DFT results

When magnesium nickel platinum oxide (MgNiPt2O6) [Cmmm] is calculated with r2SCAN+U, the ratio of bulk to shear moduli (K/G) is 2.71, the longitudinal wave speed c_L is 6.04 km/s, the shear wave velocity is 3.00 km/s, the mean sound velocity v_m is 3.37 km/s, the Debye temperature is 457 K and the minimum lattice thermal conductivity is 1.4 W/mK.